| Formula | Symmetry | System | Theory | Bulk modulus [GPa] |
|---|---|---|---|---|
| XeF4 | I4/m | - | rVV10 | 19 |
| La3Ru2Pb3 | C2/m | - | HSE06 hybrid DFT | 67 |
| Nb2AuAl3 | R-3m | using the Nb2NiAl3 cell parameters | MACE-MPA-0 (machine-learned potential) | 249 |
| TiRh | P4/mmm | - | r2SCAN meta-GGA | 206 |
| PbSnTe2 | P4/mmm | - | PET-OMat-S (machine-learned potential) | 38 |
| Rh7Si | Fm-3m | - | DFT (PBEsol) | 287 |
| Hf2WRu3Si3 | Amm2 | - | PET-OMat-S (machine-learned potential) | 212 |
| Pd6Au5Ag | P2/m | - | r2SCAN meta-GGA | 164 |
| CaAgBi | P-6m2 | - | PET-OMat-S (machine-learned potential) | 38 |
| ordered CsCaP0.5As0.5 | P4mm | using the Cs2Sr2PAs cell parameters | HSE06 hybrid DFT | 13 |
| MgPtSn | F-43m | - | r2SCAN meta-GGA | 102 |
| Co3Pt3Cu | Cm | - | PET-OMat-S (machine-learned potential) | 185 |